Simulation summary

Crystal; Space group; Case; Functional; r2SCAN E_ads(H2, molecular) [eV]
Li2GeVO5; P4/nmm; (101) surface; DFT-r2SCAN; -0.13